{"formula": "bcc Mo(110) / Pnma Rh2Si(010) junction", "case": "listed from the bottom up, matched at 6:1 surface cells, strained by up to 2.4%, each crystal's close-packed rows turned from the last one's by 5°", "xc": "RPBE", "remark": "the same calculation in r2SCAN missed its lab check; an idealized interface", "work of adhesion (between the lower Mo and the upper Rh2Si) [J/m²]": 3.96}
{"formula": "the fcc Rh(111) / 1 atomic plane of bcc Mo(110) / fcc Rh(111) junction", "case": "listed from the bottom up, matched at 6:5:6 surface cells, strained by up to 3%, each crystal's close-packed rows turned from the last one's by 19° then 19°, the two leads twinned", "xc": "r2SCAN meta-GGA", "remark": "this method missed its lab check; an idealized interface; a layer is distorted or partly rebuilt; it has moments that may be an artifact", "work of adhesion (between the Mo and the upper Rh) [J/m²]": 5.70}
{"formula": "junction of two C11b MoSi2(110) leads separated by 7 atomic planes of N-terminated NaCl-type TiN(111)", "case": "listed from the bottom up, matched at 3:7:3 surface cells, strained by up to 0.8%, each crystal's close-packed rows turned from the last one's by 19° then 19°", "xc": "GGA-PBEsol", "remark": "the same calculation in r2SCAN missed its lab check; an idealized interface", "work of adhesion (between the TiN and the upper MoSi2) [J/m²]": 3.13}
{"formula": "the CsCl-type NiAl(110) / 15 atomic planes of Ta-terminated rock-salt TaN(111) / CsCl-type NiAl(110) junction", "case": "listed from the bottom up, matched at 8:11:8 surface cells, strained by up to 2.4%, each crystal's close-packed rows turned from the last one's by 8° then 8°", "xc": "GGA-PBEsol", "remark": "the same calculation in r2SCAN missed its lab check; an idealized interface; a layer is distorted or partly rebuilt; a lower structure may exist", "work of adhesion (between the TaN and the upper NiAl) [J/m²]": 4.20}
{"formula": "Ti-terminated rock-salt TiN(111)/fcc Cu(111) interface", "case": "listed from the bottom up, matched at 9:13 surface cells, strained by up to 0.8%, each crystal's close-packed rows turned from the last one's by 14°", "xc": "GGA-PBEsol", "remark": "the same calculation in r2SCAN missed its lab check; an idealized interface", "work of adhesion (between the lower TiN and the upper Cu) [J/m²]": 3.91}
{"formula": "fcc Ir(111) / Si-terminated fluorite NiSi2(111) junction", "case": "listed from the bottom up, matched at 13:7 surface cells, strained by up to 1.4%, each crystal's close-packed rows turned from the last one's by 5°", "xc": "r2SCAN meta-GGA", "remark": "this method missed its lab check; an idealized interface", "work of adhesion (between the lower Ir and the upper NiSi2) [J/m²]": 3.63}
{"formula": "fcc Cu(111) / 11 atomic planes of Ta-terminated WC-type TaN(0001) / fcc Cu(111) junction", "case": "listed from the bottom up, matched at 4:3:4 surface cells, strained by up to 0.4%, each crystal's close-packed rows turned from the last one's by 30° then 30°, the two leads aligned", "xc": "GGA-PBEsol", "remark": "the same calculation in r2SCAN missed its lab check; an idealized interface", "work of adhesion (between the TaN and the upper Cu) [J/m²]": 4.03}
{"formula": "the bcc Mo(110) / B20 RhSi(001) junction", "case": "listed from the bottom up, matched at 6:2 surface cells, strained by up to 2.5%, each crystal's close-packed rows turned from the last one's by 13°", "xc": "r2SCAN meta-GGA", "remark": "this method missed its lab check; an idealized interface", "work of adhesion (between the lower Mo and the upper RhSi) [J/m²]": 3.52}
{"formula": "coincidence interface of tetragonal MoSi2(110) with Ta-terminated WC-type TaN(0001)", "case": "matched at 4:9 surface cells, rotated by 0.1°, TaN strained by 2.8% and 2.5%", "xc": "r2SCAN meta-GGA", "remark": "this method missed its lab check; an idealized interface", "work of adhesion [J/m²]": 4.58}
{"formula": "bcc Mo(110) / Zr-terminated P6/mmm Zr4Al3(10-10) junction", "case": "listed from the bottom up, matched at 12:3 surface cells, strained by up to 2.9%, close-packed rows parallel", "xc": "r2SCAN meta-GGA", "remark": "this method missed its lab check; an idealized interface", "work of adhesion (between the lower Mo and the upper Zr4Al3) [J/m²]": 3.81}
{"formula": "C49 ZrSi2(001) / 4 atomic planes of hcp Ru(0001) / C49 ZrSi2(001) junction", "case": "listed from the bottom up, matched at 4:17:4 surface cells, strained by up to 2.5%, each crystal's close-packed rows turned from the last one's by 10° then 10°", "xc": "RPBE", "remark": "the same calculation in r2SCAN missed its lab check; an idealized interface", "work of adhesion (between the Ru and the upper ZrSi2) [J/m²]": 3.01}
{"formula": "fcc Cu(111) / bcc Mo(110) junction", "case": "the lowest in energy of 3 small samples, listed from the bottom up, matched at 10:8 surface cells, strained by up to 0.9%, each crystal's close-packed rows turned from the last one's by 6°, with about 50% of the atoms exchanged at random between the two interfacial planes", "xc": "r2SCAN meta-GGA", "remark": "this method missed its lab check; the mixing is imposed, and needn't be stable", "work of adhesion (between the lower Cu and the upper Mo, including the energy of unmixing) [J/m²]": 2.27}
{"formula": "Ru(0001) under a methylated silica monolayer that faces it with 4 hydroxyl groups per Si8O12 cell", "case": "a model of a low-k dielectric", "xc": "rev-vdW-DF2", "remark": "not checked against measurements; an idealized interface", "work of adhesion [J/m²]": 0.274}
{"formula": "fcc Cu(001) / fcc Ir(001) interface", "case": "listed from the bottom up, matched at 10:9 surface cells, strained by up to 1%, each crystal's close-packed rows turned from the last one's by 18°", "xc": "GGA-PBEsol", "remark": "the same calculation in r2SCAN missed its lab check; an idealized interface", "work of adhesion (between the lower Cu and the upper Ir) [J/m²]": 3.90}
{"formula": "hcp Ru(0001) / 4 atomic planes of bcc Ta(110) / CsCl-type NiAl(110) junction", "case": "listed from the bottom up, matched at 15:12:8 surface cells, strained by up to 2.5%, each crystal's close-packed rows turned from the last one's by 4° then 4°", "xc": "RPBE", "remark": "the same calculation in r2SCAN missed its lab check; an idealized interface", "work of adhesion (between the lower Ru and the Ta) [J/m²]": 4.53, "work of adhesion (between the Ta and the upper NiAl) [J/m²]": 3.02}
{"formula": "bcc Mo(110) / Y-terminated C15 Al2Y(111) junction", "case": "listed from the bottom up, matched at 23:6 surface cells, strained by up to 1.5%, each crystal's close-packed rows turned from the last one's by 9°", "xc": "GGA-PBEsol", "remark": "the same calculation in r2SCAN missed its lab check; an idealized interface", "work of adhesion (between the lower Mo and the upper Al2Y) [J/m²]": 2.99}